Computed values

## pyrite-type GeN2 in Pa-3
HSE06 results
average volume per atom: 8.4 Å^3/atom

## InAg2Ca3 in P4/mmm, no. 123
rMS-RPBEl results
ΔHf: -0.35 eV atom⁻¹

## ZnScInO4 in R3m, no. 160
PBEsol results
total (electronic + ionic) dielectric constant: 13.6

## TiMn4Al in F-43m, -1.5% biaxial strain in the (111) plane
r2SCAN results
lattice constant a: 6.584 Å
crystal density: 6.860 g/cm3
⟨dNN⟩: 2.440 Å
min. Mn–1NN distance: 2.298 Å
longest Mn–neighbour distance in the first coordination sphere: 2.363 Å
lattice strain perpendicular to the (111) planes: 1.502 %